Computed values

With PBEsol, we obtain for the band of the symmetric Si-C stretch of CH3 bonded to Si (mixed with the symmetric Si-O stretch of O bonded to two Si; one mode per cell) at the reacting site before the step O-SiMe3* + InMe3 → O-InMe2* + SiMe4 (earlier: SiMe3(NMe2) binds at O-H and loses NMe2 as HNMe2) on (101) surface of α-cristobalite SiO2 with 4.9 Q³ silanols/nm² (cell area 1.6 nm²) (remark: not checked against measurements; less sure, as it couples to atoms that were held; rough, from few k-points) an IR intensity per cell summed over both in-plane directions of 1.1 km/mol.
With r2SCAN+rVV10, we obtain for the band of the umbrella of CH3 bonded to Si (2 modes per cell) at the reacting site after the step SiMe2(NMe2)2 → SiMe2(NMe2)* + NMe2* on bare m-HfO2(-111) (cell area 1.3 nm²) (remark: not checked against measurements; the product may have lower forms) an infrared intensity I⊥ (per cell, field perpendicular to the surface plane) of 9.8 km/mol.
Calculations on the band of the bend of SiH bonded to three Si (8 modes per cell) beside the reacting site before the step BCl3(g) → BCl2* + Cl* (at two bonded surface atoms (bare Si and bare Si)) on Si(110) surface with all other sites capped by H (cell area 1.3 nm²) with rev-vdW-DF2 (remark: not checked against measurements) yield an infrared intensity I⊥ (per cell, field perpendicular to the surface plane) of 4.6 km/mol.
With rev-vdW-DF2, we obtain for the band of the Si-H stretch of SiH2 bonded to two O (the higher in wavenumber of 2 such; one mode per cell) at the reacting site after the step O-H* + O-SiH2(NEt2)* → (O)2SiH2* + HNEt2 (earlier: SiH2(NEt2)2 binds at O-H and loses NEt2 as HNEt2) on a-InGaZnO4 terminated by OH at an areal density of 6.9 nm⁻² (cell area 1.2 nm²) (remark: not checked against measurements; one small patch, and a learned potential made the glass; the product may have lower forms) an infrared intensity I⊥ (per cell, field perpendicular to the surface plane) of 96 km/mol.